r²SCAN with HSE06 band edges predicts that a F-on-O substitution (F_O) in rutile titanium dioxide (remark: further charges may be stable) has a zero-phonon energy for hole capture at a centre of charge 0 of 3.20 eV, a Franck–Condon shift for hole capture at charge 0 of 0.71 eV, a mean phonon energy of the q → q + 1 hole-capture transition with q = 0 of 82 meV, a lower-bound estimate of the Huang–Rhys parameter S for hole trapping in charge state 0 of 8.7, a classical barrier for nonradiative hole capture in charge state 0 of 2.17 eV and a photoluminescence peak energy for radiative recombination of a valence-band hole with the defect in charge state 0 of 2.49 eV.